DFT results

crystal; space group; case; theory; result; experiment
rhombohedral antimony; -; -; LAK; theoretical band gap 0.00 eV; Sb (amorphous): band gap = 0.1 eV
Cd₂CrO₄; I4/mmm; P = 15 GPa; GGA-PBE; magnetic moment 0.27 μB/atom; -